DFT results

trigonal Cd3Se2Te (P3m1), (11-20) slab, 8.8 Å slab by PBEsol -> electron affinity 4.23 eV
orthorhombic lead monoselenide (Cmcm), two-dimensional crystal, N = 4 layers by HSE06@PBE -> electron affinity 3.41 eV; vs measured: PbSe (Fm-3m): electron affinity = 4.2 eV
monoclinic ordered Cs0.5Na1.5O (C2/m), (100) slab, 20.1 Å slab by LDA -> electron affinity 1.39 eV
trigonal LiSbTe2 (P-3m1), (11-20) slab, 8.5 Å slab by PBE -> electron affinity 4.06 eV
Ga2AlIn3Se4Te2, two-dimensional crystal by PBE+SOC (remark: doubtful) -> electron affinity 3.66 eV
monoclinic ordered PbS0.8Te0.2 (C2/m), (010) slab, 8.6 Å slab by HSE06 -> electron affinity 3.26 eV
wurtzite cadmium(II) sulfide (P63mc), (11-20) slab, 10.5 Å slab by PBE -> electron affinity 4.35 eV; vs measured: CdS (P63mc): electron affinity = 4.6 eV
3R-molybdenum(IV) selenide, two-dimensional crystal, N = 2 layers by optB86b-vdW (remark: doubtful) -> electron affinity 4.08 eV
PdPtBrCl3, sheet by LDA (remark: doubtful) -> electron affinity 5.09 eV
SnSiS2Se2 (Pm), sheet, 1 layer by PBE+D3(BJ) (remark: doubtful) -> electron affinity 5.47 eV
SnPtS4, sheet by PBE -> electron affinity 4.90 eV
monoclinic MoW2S5Se (Cm), two-dimensional crystal, N = 2 layers by LDA (remark: doubtful) -> electron affinity 4.56 eV
WSSe, neutral W vacancy in a sheet, 36-atom cell by PBE (remark: doubtful) -> electron affinity 4.69 eV
rhombohedral InAlSbBi (R3m), (11-20) slab, 9.2 Å slab by PBE -> electron affinity 3.84 eV
trigonal SiSSe (P3m1), two-dimensional crystal, 1-layer-thick film by PBEsol+D3(BJ) (remark: doubtful) -> electron affinity 5.37 eV
cubic vanadium nickel silicide (VNiSi) (F-43m), (110) slab, 7.8 Å slab by PBE -> electron affinity 4.76 eV
cubic trilithium antimonide (Fm-3m), (110) slab, 18.5 Å slab by PBEsol -> electron affinity 3.06 eV; vs measured: Li3Sb (hexagonal, P63/mmc): electron affinity = 2.9 eV (n-type)
tetragonal KH2N (P42/ncm), (100) slab, 7.4 Å slab by PBEsol+D3 -> electron affinity 0.82 eV
α-plumbous oxide (P4/nmm), two-dimensional crystal, 1-layer-thick film by LDA -> electron affinity 2.40 eV
wurtzite MgTe (P63mc), (10-10) surface, 11.9 Å film by HSE06@PBE -> electron affinity 3.03 eV
Sn3S2Te3Se, two-dimensional crystal by PBE+D3 (remark: doubtful) -> electron affinity 5.29 eV
tetragonal bismuth oxysulphide (I4/mmm), (101) slab, 7.3 Å slab by r2SCAN+D3(BJ) -> electron affinity 2.65 eV
HfZrO4 (I41/a), (110) surface, 7.1 Å film by PBE -> electron affinity 2.17 eV
SbInSeTe2, neutral V_Te (next to 3 Sb) in a sheet, 35-atom supercell by HSE06 (remark: doubtful) -> electron affinity 4.32 eV